## Bi4SbSc5 (Immm, orthorhombic), V(Bi)⁰ center (site 2 of 2), 30-atom cell
HSE06 hybrid DFT results
density of electronic states g(E) within roughly 0.4 eV on either side of the Fermi level: 0.211 states/eV per atom

## γ-Ba4O9Ta2 (P6_3/m, hexagonal), Bi(Ba) center (site 3 of 3), 1 in 8
DFT-LDA results
theoretical largest Eg near the Fermi energy: 1.597 eV
theoretical ε(lowest unoccupied) − ε(highest occupied): 0.193 eV

## GeS2Se2Sn (Cm, monoclinic), 2D slab, 4 layers
r2SCAN+D3(BJ) results
remark: doubtful
valence band maximum below the vacuum level: 5.55 eV

## HgZn2Te3 (P3m1), (11-20) surface, 6.6 Å film
DFT-LDA results
theoretical band gap: 1.54 eV

## CNTaTi (R3m, rhombohedral), (11-20) surface plane, 6.1 Å film
PBEsol+DMFT results
largest long-lived d-shell local moment in the paramagnetic state: 0.144 Bohr magnetons
highest instantaneous on-site magnetic moment of the d electrons: 1.522 Bohr magnetons
quasiparticle mass enhancement factor m*/mb: 1.100

## Sn7Ge9 (P3m1)
r2SCAN meta-GGA results
length of lattice vector a: 4.280 Å
lattice constant c: 28.32 Å

## MoRu3Si2 (P4/mmm, tetragonal)
AM05 results
density of electronic states g(E) within roughly 0.4 eV on either side of the Fermi level: 0.468 states/eV per atom

## Pb3S2Se2Sn5Te4 (I4mm, tetragonal)
r2SCAN meta-GGA results
remark: doubtful: it includes the strain energy of another functional's geometry
energy relative to the composition-weighted average of Pb4SSeTe2 and Sn4SSeTe2 in their P4mm forms: -5.785 meV atom⁻¹

## Tl2O6BrCl (R3m)
WC results
remark: doubtful: it includes the strain energy of another functional's geometry
energy relative to the composition-weighted average of TlO3Cl and TlO3Br in their R3m forms: 5.448 meV atom⁻¹

## C15 Co2La (Fd-3m, cubic)
r2SCAN+rVV10 results
net magnetization: 0.51 μB per atom

## NbW2 (Fd-3m), Y substituting for Nb, 1 in 8
PET-OMat-S (machine-learned potential) results
energy of substitution: -0.13 eV

## La2Rh2Zn (C2/c, monoclinic), (0 0 1) surface plane, 7.7 Å film
HISS results
work function: 3.35 eV